First-principles data

Calculations on Fm-3m PbS (100) with a P6<sub>3</sub>/mmc BN (0001) overlayer with r²SCAN+rVV10 yield a work of separation per unit area of 0.37 J/m^2, a minimum atom–atom distance between film and substrate of 3.45 Å and an interfacial dipole shift of -0.25 eV.

Calculations on a film of CuAu (101) on TaB (111) with r²SCAN+rVV10 yield an interface separation energy of 3.27 J/m^2, a W<sub>ad</sub> (capped at 2γ_metal) of 2.81 J/m^2, a wetting angle θ of 0 degrees and an equilibrium interface separation d<sub>eq</sub> of 1.81 Å.

Calculations on Pmmn Cu3Sn(001) on Cmcm CrB(111) with r²SCAN+rVV10 yield a work of separation per unit area of 2.31 J/m^2, a minimum atom–atom distance between film and substrate of 2.04 Å and a contact potential difference Φ(film) − Φ(substrate) of -0.44 eV.

Calculations on P2/c InNbO<sub>4</sub> (110) with a R-3m RbErO<sub>2</sub> (10-14) overlayer with r²SCAN+rVV10 yield a work of separation per unit area of 1.27 J/m^2, a minimum atom–atom distance between film and substrate of 2.06 Å and an interfacial dipole shift of -2.10 eV.

Calculations on P4<sub>2</sub>/mnm TiO<sub>2</sub> (100) with a Fm-3m NiO (100) overlayer with r²SCAN+rVV10 yield a work of separation per unit area of 1.13 J/m^2, a minimum atom–atom distance between film and substrate of 1.95 Å and an interfacial dipole shift of -1.52 eV.

With r²SCAN+rVV10, we obtain for Tl(0001) on Pd2Si(0001) (Fe2P structure) an interface separation energy of 1.65 J/m^2, a W<sub>ad</sub> (capped at 2γ_metal) of 0.94 J/m^2, a wetting angle θ of 0 degrees and an equilibrium interface separation d<sub>eq</sub> of 2.05 Å.

Calculations on R-3 MgTiO<sub>3</sub> (0001) with a P6/mmm YCo<sub>5</sub> (0001) overlayer with r²SCAN+rVV10 (remark: this method failed a lab check: work of separation) yield a work of separation per unit area of 1.79 J/m^2.

Calculations on P6<sub>3</sub>/mmc Nb<sub>4</sub>AlC<sub>3</sub> (0001) with a Fm-3m HfC (100) overlayer with r²SCAN+rVV10 yield a work of separation per unit area of 3.37 J/m^2, a minimum atom–atom distance between film and substrate of 2.37 Å and a contact potential difference Φ(film) − Φ(substrate) of -0.43 eV.